First-principles data

| Compound | System | Functional | Remark | Segregation energy of the defect from the Al3Sc lattice interior (negative = trapped at the boundary) [eV] |
|---|---|---|---|---|
| diffusion of the pair of substitutional S and a vacancy on Al sites along the coincidence interface of Al3Sc(111) with N-terminated WC-type TaN(0001) | matched at 1:4 surface cells, rotated by 0°, TaN strained by -1.6% and -1.6% | r2SCAN meta-GGA | this method missed its lab check; an idealized interface | -1.12 |
| diffusion of the pair of substitutional Ge and a vacancy on Al sites along the Σ5 (310)[001] symmetric tilt grain boundary in L12 Al3Sc | - | r2SCAN meta-GGA | not checked against measurements | -1.65 |